crystal	space group	functional	G0W0 quasiparticle lifetime of electrons 2 eV above the Fermi level [fs]	λ_IMFP of electrons at an energy of 2 eV (G0W0) [nm]	λ_IMFP of electrons at an energy of 5 eV (G0W0) [nm]	inelastic lifetime τ of 2 eV holes in the G0W0 approximation [fs]	G0W0 hole inelastic mean free path at 2 eV [nm]
Sr2Au3Sb (strontium gold antimonide)	Fmmm	G₀W₀@r2SCAN	7.7	3.3	0.9	4.9	2.7
K-Pd-Pb compound KPd2Pb	Pmmn	G₀W₀@r2SCAN	5.4	3.3	0.9	5.2	0.7
Mg-Au compound MgAu3	P63/mmc	G₀W₀@r2SCAN	13.9	18.5	4.3	18.1	11.1
Zr2AlN (zirconium aluminum nitride)	P63/mmc	G₀W₀@r2SCAN	7.6	3.1	0.6	5.5	1.82
Mg2Ni2Ge (magnesium nickel germanide)	Immm	G₀W₀@r2SCAN	6.8	6.3	2.0	4.0	0.5
Mo2OsB2	Pnnm	G₀W₀@r2SCAN	6.3	1.6	0.7	9.4	2.2
L11 silver antimony ditelluride	-	G₀W₀@r2SCAN	9.5	8.0	2.0	11.5	9.2
Mg-Ti-Ni compound MgTi3Ni4	R-3m	G₀W₀@r2SCAN	3.11	0.6	0.7	5.5	0.6
AuTl2Sn3	Cm	G₀W₀@r2SCAN	9.9	7.9	1.5	7.2	4.2
ScHf3N4 (scandium hafnium nitride)	Pm-3m	G₀W₀@r2SCAN	6.9	6.1	1.1	6.9	6.6
Rh3ZnAl2	P4/mmm	G₀W₀@r2SCAN	9.9	8.6	2.1	10.2	3.09
LuCuGe	P-6m2	G₀W₀@r2SCAN	6.5	3.6	1.2	5.2	3.0